Computed values

NbMnFe4 in P-6m2 (+3% biaxial strain in the (0001) plane) was studied in PET-OMat-S (machine-learned potential), where its strain energy per atom equals 15.80 meV atom⁻¹ and its half-trace of the in-plane stress tensor (compression negative) equals 6.604 GPa. zinc-blende CuCl in F-43m (+1.5% biaxial strain in the (110) plane) was studied in MS2, where its strain energy per atom equals 1.003 meV atom⁻¹ and its half-trace of the in-plane stress tensor (compression negative) equals 0.661 GPa. Within MEAM (force field), Fe$_2$Ni in C2/m, monoclinic (-1% equibiaxial strain in (001)) is found to have a strain energy per atom of 1.603 meV atom⁻¹ and a half-trace of the in-plane stress tensor (compression negative) of -2.242 GPa. Within PET-OMAD-S (machine-learned potential), HfW$_2$Mo$_3$N$_6$ in P$\bar{3}$m1, trigonal (+2.25% equibiaxial strain in (11$\bar{2}$0), other strain components zero) is found to have a strain energy per atom of 25.11 meV atom⁻¹ and a half-trace of the in-plane stress tensor (compression negative) of 16.68 GPa. Within PBE, Cd$_2$SeTe in R3m, rhombohedral (+2% equibiaxial strain in (0001), other strain components zero) is found to have a strain energy per atom of 7.117 meV atom⁻¹ and a half-trace of the in-plane stress tensor (compression negative) of 1.652 GPa. OsRuB$_4$ in Pmm2, orthorhombic (+2% equibiaxial strain in (001)) was studied in MACE-MPA-0 (machine-learned potential), where its strain energy per atom equals 11.81 meV atom⁻¹ and its half-trace of the in-plane stress tensor (compression negative) equals 9.953 GPa. Within PBEsol+D3(BJ), Ge$_2$N$_2$O in Imm2, orthorhombic (uniaxially strained by -1.5% along [010]) is found to have a strain energy per atom of 1.414 meV atom⁻¹ and a uniaxial stress (tension positive) of -1.991 GPa. Within PET-OMAD-S (machine-learned potential), Y$_2$Sc$_3$N$_5$ in C2/m, monoclinic (uniaxially strained by -1.5% along [100]) is found to have a strain energy per atom of 2.856 meV atom⁻¹ and a uniaxial stress (tension positive) of -4.868 GPa. Cs$_2$PbSnBr$_6$ in P4/mmm, tetragonal (uniaxially strained by +2.4% along [100]) was studied in PBE, where its strain energy per atom equals 2.738 meV atom⁻¹ and its uniaxial stress (tension positive) equals 0.861 GPa. SnGe$_3$ in P3m1, trigonal (strained +4.5% in shear between [1$\bar{1}$00] and [0001]) was studied in MACE-MPA-0 (machine-learned potential), where its strain energy per atom equals 4.683 meV atom⁻¹ and its τ$_{shear}$ equals 1.257 GPa. hexagonal GaP (+0.75% equibiaxial strain in (0001)) was studied in PET-OMat-S (machine-learned potential), where its strain energy per atom equals 1.375 meV atom⁻¹ and its half-trace of the in-plane stress tensor (compression negative) equals 1.401 GPa. Ga5AlN4P2 in Cm (-1% biaxial strain in the (001) plane) was studied in MACE-MPA-0 (machine-learned potential), where its strain energy per atom equals 1.446 meV atom⁻¹ and its half-trace of the in-plane stress tensor (compression negative) equals -1.645 GPa.